| Crystal | Symmetry | Method | Result |
|---|---|---|---|
| MnCo2Al4 | R-3m | r2SCAN, for its lowest face | surface energy γ 1.92 J/m2; work function Φ 4.10 eV |
| SnLa4Te3 | I4/mmm, #139 | r2SCAN+rVV10, for its lowest face | surface energy γ 0.64 J/m2; work function Φ 2.98 eV |
| ScCoB2 | Pnma | r2SCAN, for its lowest face | surface energy γ 2.28 J/m2; work function Φ 2.80 eV |
| Mn2SiO4 | Pnma | r2SCAN, for its lowest face | surface energy γ 0.77 J/m2; E_vac − E_VBM for this surface 4.16 eV |